Simulation summary

With PBEsol, we obtain for a neutral native H interstitial in Ba2NH (barium hydride nitride) [R3m] (28-atom host supercell) (remark: doubtful) a net magnetic moment of the simulation cell (spin only) of 0.273 Bohr magnetons and a largest single-site spin moment (m_max) of 0.004 Bohr magnetons.
Calculations on P substituting for S (site 3 of 3) in ZrSn2S3Se3 [P3m1] (site fraction 1/12) with rVV10 (remark: doubtful: the cell isn't fully relaxed) yield a net magnetic moment of the simulation cell (spin only) of 0.886 Bohr magnetons and a largest single-site spin moment (m_max) of 0.256 Bohr magnetons.
Calculations on Si substituting for Al (5-fold site) in CaZn2Al2 [Cmme] (site fraction 1/12) with PBEsol yield an energy of substitution of -0.45 eV.
With HSE06, we obtain for an YGaF6(001) slab [Fm-3m] (thickness t = 8.1 Å) a CBM depth below vacuum of 3.10 eV.
Calculations on Te substituting for Cl in CN5H4Cl [Cc] (site fraction 1/4) with r²SCAN yield a net magnetic moment of the simulation cell (spin only) of 1 Bohr magnetons and a largest single-site spin moment (m_max) of 0.277 Bohr magnetons.
Calculations on a Ca2CuFeO3S(100) slab [P4/nmm] (thickness t = 9.4 Å) with PBEsol yield an average distance from each atom to its closest neighbor of 2.076 Å, a film thickness (nucleus to nucleus) of 7.987 Å and a minimum distance between any two atoms of 1.834 Å.
With RS-DDH, we obtain for Ti substituting for Bi (site 2 of 3) in Bi2S3 (bismuth trisulfide) [P-1] (site fraction 1/12) a calculated HOMO-LUMO gap of 0.814 eV, a net magnetic moment of the simulation cell (spin only) of 0.999 Bohr magnetons and a largest single-site spin moment (m_max) of 0.861 Bohr magnetons.
Calculations on Ti2W [P21/m] with HSE06 yield a DOS near E_F (about ±0.2 eV) of 0.954 states/eV per atom.
Calculations on a Cd2ZnSSe2(110) slab [Cmc21] (thickness t = 18.6 Å) with HISS yield a CBM depth below vacuum of 4.33 eV.
With vdW-DF3-opt1, we obtain for an ordered Hg0.2Zn0.8S0.4Te0.6(010) slab [Cm] (thickness t = 4.1 Å) a CBM depth below vacuum of 3.59 eV.
With BLYP, we obtain for a LaCoN3(100) slab [P-1] (thickness t = 12.1 Å) (remark: doubtful: it includes the strain energy of another functional's geometry) a surface formation energy of 0.52 J/m².
Calculations on YbCr4Al8 [I4/mmm] with PBEsol (remark: doubtful) yield a DOS near E_F (about ±0.4 eV) of 1.483 states/eV per atom.
Calculations on an YCu2As2(11-20) slab [P-3m1] (thickness t = 6.0 Å) with PET-OMat-S (machine-learned potential) yield a surface formation energy of 0.86 J/m².
Calculations on TiAuZnGa [Pmmm] with LDA yield a DOS near E_F (about ±0.4 eV) of 0.610 states/eV per atom.
With HSE06, we obtain for a MgNb2S4(001) slab [Pnnm] (thickness t = 8.4 Å) a calculated band-gap energy of 0.56 eV.
Calculations on MgSc2Al9 [P4/mmm] with r²SCAN yield an a-axis lattice constant of 4.088 Å and a c of 12.30 Å.